First-principles data

Crystal	Space group	Method	Calculated lowest direct bandgap [eV]
monoclinic BeNiF$_6$	P2$_1$/c	HSE06	3.64